[PBEsol] NiB (space group Pnma): electron-phonon coupling constant λ = 0.300, electrons' mean free path at 300 K = 7.251 nm
[r²SCAN] TiW (space group Imma, no. 74): electron-phonon coupling constant λ = 0.574, electrons' mean free path at 300 K = 3.715 nm
[PBEsol] YAgCuIn (space group F-43m, no. 216), keeping the ScAgCuIn lattice: electron-phonon coupling constant λ = 0.271, electrons' mean free path at 300 K = 11.23 nm
[r²SCAN] ordered W0.25Mo0.75N (space group Pmm2, no. 25): electron-phonon coupling constant λ = 1.697, electrons' mean free path at 300 K = 1.675 nm
[PBEsol] La2NiCu3 (space group Pmm2, no. 25): electron-phonon coupling constant λ = 0.547, electrons' mean free path at 300 K = 4.287 nm
[r²SCAN] AgAlSn (space group F-43m, no. 216) (remark: doubtful: two programs disagree under PBEsol): electron-phonon coupling constant λ = 0.717
[r²SCAN] YRhPtPd (space group Pmmm): electron-phonon coupling constant λ = 0.448, electrons' mean free path at 300 K = 4.544 nm
[PBEsol] Al2Cu (space group C2/c, no. 15): electron-phonon coupling constant λ = 0.392, electrons' mean free path at 300 K = 12.79 nm
[r²SCAN] ScZrIr2 (space group Cmmm, no. 65): electron-phonon coupling constant λ = 0.432, electrons' mean free path at 300 K = 11.37 nm
[PBEsol] Be2Au (space group Fd-3m, no. 227), keeping the Be2Cu lattice: electron-phonon coupling constant λ = 0.217, electrons' mean free path at 300 K = 27.68 nm
[PBEsol] HfTaW4 (space group Cmmm, no. 65), keeping the TiTaW4 lattice: electron-phonon coupling constant λ = 0.219, electrons' mean free path at 300 K = 18.00 nm
[r²SCAN] TiTa2Mo3 (space group Cmm2, no. 35): electron-phonon coupling constant λ = 1.428, electrons' mean free path at 300 K = 3.651 nm
[r²SCAN] Sc6Ga2O (space group Fm-3m, no. 225): electron-phonon coupling constant λ = 0.614, electrons' mean free path at 300 K = 2.211 nm
[PBEsol] Sc2TiN3 (space group Immm), on the lattice of Sc2ZrN3: electron-phonon coupling constant λ = 0.529, electrons' mean free path at 300 K = 4.986 nm
[PBEsol] Ta4WMoAg2 (space group Amm2), on the lattice of Ta4WMoRu2: electron-phonon coupling constant λ = 0.618, electrons' mean free path at 300 K = 3.415 nm
[r²SCAN] WAl (space group Fd-3m, no. 227) (remark: doubtful: two programs disagree under PBEsol): electron-phonon coupling constant λ = 0.203
[r²SCAN] PtPd2Cu (space group Cmmm, no. 65): electron-phonon coupling constant λ = 0.270, electrons' mean free path at 300 K = 10.31 nm
[r²SCAN] Y2Si3 (space group Imm2, no. 44): electron-phonon coupling constant λ = 0.300, electrons' mean free path at 300 K = 8.092 nm
[r²SCAN] Y2PtAg (space group Fm-3m, no. 225) (remark: doubtful: two programs disagree under PBEsol): electron-phonon coupling constant λ = 0.439
[r²SCAN] La2Pd2Ge (space group Immm, no. 71): electron-phonon coupling constant λ = 0.265, electrons' mean free path at 300 K = 8.236 nm
[PBEsol] LiRhAl2 (space group Fm-3m, no. 225): electron-phonon coupling constant λ = 0.380, electrons' mean free path at 300 K = 10.62 nm
[r²SCAN] CuGaAl (space group F-43m): electron-phonon coupling constant λ = 0.328, electrons' mean free path at 300 K = 20.18 nm
[r²SCAN] CaLa2CuAl3Ge2 (space group Amm2, no. 38): electron-phonon coupling constant λ = 0.867, electrons' mean free path at 300 K = 2.811 nm
[PBEsol] ZrNbSi (space group Ima2, no. 46), keeping the ZrWSi lattice: electron-phonon coupling constant λ = 0.355, electrons' mean free path at 300 K = 5.892 nm
[PBEsol] In2NAs (space group P3m1, no. 156), biaxial ε_∥ = -1.5%, (10-10) plane: electron-phonon coupling constant λ = 0.332, electrons' mean free path at 300 K = 8.260 nm
[PBEsol] Ta3Ru (space group Fm-3m, no. 225): electron-phonon coupling constant λ = 0.249, electrons' mean free path at 300 K = 13.06 nm
[PBEsol] C15 MgZn2 (space group Fd-3m): electron-phonon coupling constant λ = 0.229, electrons' mean free path at 300 K = 24.05 nm
[r²SCAN] Ti2InC MAX phase, biaxially strained by +3.6% in the (10-10) plane, cell otherwise fixed: electron-phonon coupling constant λ = 0.148, electrons' mean free path at 300 K = 15.43 nm
[r²SCAN] CsCl-type TiRe: electron-phonon coupling constant λ = 0.391, electrons' mean free path at 300 K = 10.35 nm
[r²SCAN] Zr2CuP (space group Amm2, no. 38): electron-phonon coupling constant λ = 0.337, electrons' mean free path at 300 K = 5.042 nm
[r²SCAN] ruthenium aluminide (RuAl) (space group P2_13, no. 198), keeping the PtAl lattice: electron-phonon coupling constant λ = 0.544, electrons' mean free path at 300 K = 2.376 nm
[r²SCAN] TiRh2Zn (space group Fm-3m, no. 225): electron-phonon coupling constant λ = 0.067, electrons' mean free path at 300 K = 37.34 nm